Computed values

We ran harmonic transition-state theory on optB88-vdW//rev-vdW-DF2 on the reaction RuO(dmbd)* → RuO* + dmbd* on Ru(10-11) (dmbd: 2,3-dimethylbutadiene) (remark: the same calculation in rev-vdW-DF2 missed its lab check on barriers; the barrier may be far too high, as the path may not begin at the reactant's lowest pose; an earlier saddle may be higher; only an estimate, as no saddle converged) and found that its log10 of the forward rate constant in s⁻¹ at 200 °C is -1.5, its log10 of the forward rate constant in s⁻¹ at 300 °C is 1.1, its log10 of the forward rate constant in s⁻¹ at 400 °C is 2.8 and its log10 of the reverse reaction rate per site in s⁻¹ at unit coverages and 300 °C is 0.1.
We ran LDA on r2SCAN+rVV10 geometries on a freestanding (011)-oriented monoclinic HfO2 (P21/c) thin film with a thickness of 8 cation layers (4 H2O adsorbed on each surface per 37 Å² cell) (remark: the same calculation in r2SCAN+rVV10 missed its lab check) and found that its γ_surf (mean of both faces, relative to the crystal and free H2O at 0 K) is -1.03 J m-2 and its reaction energy per H2O taken up by the bare film (negative if exothermic) is -1.663 eV.
We ran r2SCAN molecular dynamics on the recoil ejection of O from the surface of bare amorphous InGaZnO4 (kick along the outward normal to the O atom, which has 1 O-In and 1 O-Ga bonds to the surface and is outermost, 1.16 nm² cell at 0 K) (remark: not checked against measurements; a learned potential made the glass) and found that its estimated asymptotic outward kinetic energy of O for an initial recoil energy of 6.035 eV is 0.20 eV and its estimated asymptotic outward kinetic energy of O for an initial recoil energy of 8.094 eV is 2.34 eV.
When Mg substituting for Ga at the I2 intrinsic stacking fault on (0001) in GaN [P63mc] (charge state -1) is calculated with DFT-r2SCAN (remark: not checked against measurements), the dopant segregation energy at the site closest to the fault plane, taken from the side of the polar fault with the lower dopant energy, negative values meaning segregation is favored is 0.141 eV and the dopant segregation energy at the most favorable site near the fault, taken from the side of the polar fault with the lower dopant energy, negative values meaning segregation is favored is 0.057 eV.
When Ti(0001) under 3% of biaxial compression is calculated with r2SCAN+rVV10 (remark: the clean slab's structure differs between functionals), the E_vac − E_F is 4.09 eV.
When interstitially incorporated Sn in amorphous AlN (charge q = +1, E_F − E_VBM = E_g/2, mean of the per-cell minimum-energy sites) is calculated with PBEsol on r2SCAN geometries (remark: not checked against measurements; a learned potential made the glass; the glass settled further in some cells), the insertion energy relative to bulk Sn is 2.15 eV and the E_sol (ref. free Sn atom) is -1.42 eV.
We ran DFT-r2SCAN on a Zn atom (bonded to 5 O; 3.97 Å from the defect) at an O vacancy holding two H (charge +2; as one H on metal and a hydroxyl; the missing O was bonded to 1 Ga and 3 Zn; nearest metals Ga at 1.7 Å, Zn at 2.0 Å, Zn at 2.1 Å, Zn at 2.4 Å and Ga at 3.3 Å) in In-Ga-Zn oxide (amorphous, 1:3:6 metal atomic ratio) (remark: not checked against measurements; a learned potential made the glass; includes a lasting rearrangement of the glass; without the cell's charged background, about 0.2 eV higher per unit of positive charge; with the core hole its sign may differ) and found that its ΔE_B(Zn 1s, initial state) with respect to the pristine-film Zn average is 0.39 eV and its initial-state contribution to the Zn 1s binding energy shift, referenced to the same atom with no defect present is 0.45 eV.
We ran TASK on an amorphous HfO2/InGaZn4O7 bilayer with both layers amorphous (IF2) (remark: one small model of the interface; the same calculation in HSE06 missed its lab check) and found that its hole barrier from the VBM of amorphous InGaZn4O7 to the VBM of amorphous HfO2 (valence band offset) is 0.20 eV and its conduction band offset, E_C(a-HfO2) − E_C(a-InGaZn4O7) is 2.87 eV.
When an inhibitor layer of butanoic acid (bound by nPrCOOH + OH* → C4H7O2* + H2O) on SiOCH, modeled as methylated amorphous SiO2 with 2.8 Si-CH3 and 1.4 OH per nm² (1.45 nm² surface unit cell) is calculated with optB88-vdW//r2SCAN+rVV10 (remark: r2SCAN+rVV10 missed its lab check on layers' densities and losses; another form might fill its gaps; one patch of a glass that a learned potential made; the slab may have a lower form), the reaction energy per added molecule from 0 to 0.7 per nm² is -0.27 eV and the reaction energy per added molecule from 0.7 to 1.4 per nm² is 0.69 eV.
We ran r2SCAN + Boltzmann transport on fcc Cu(111) roughened by 0.75 monolayer of its own atoms on random lattice sites (mean of 2 samples, 89 Å² surface cell) (remark: this method missed its lab check) and found that its fraction of drift momentum lost in surface scattering, 1 - p (0 if specular) is 0.496 and its Δρ·d per surface, thick-film limit is 5.78 μΩ cm nm.
We ran ωB97M-V//ωB97X-D3(BJ) on the ionizing electron–Cu(OH)2 collision in the gas phase that yields the Cu(OH) cation, a neutral OH fragment and 2 free electrons (remark: not checked against measurements) and found that its thermochemical threshold at 0 K is 12.15 eV.
We ran r2SCAN+rVV10//rev-vdW-DF2 on the decomposition Ni(CH2CHCH2)* → Ni(CH2CCH2)* + H* over Ni-terminated δ-Ni2Si(100), indexed with b < a < c (remark: the same calculation in rev-vdW-DF2 missed its lab check; the barrier may be too low, as DFT didn't follow the whole path) and found that its E_a from the adsorbed reactant is 1.09 eV.